Formula & System & Functional & Shift in the cell's dipole toward the vacuum after the step and purge of any gaseous product, referenced to the pre-step surface [e Å] \\
\hline
H-saturated Si(100)-2×1 (two H per dimer, one on each Si) & reaction Si-H* + La(iPrCp)3 → Si-La(iPrCp)2* + iPrCpH (ligand exchange on a hydrogen-ended surface), simulation box cross-sectional area: 1.18 nm2 & r2SCAN+rVV10 & 0.46 \\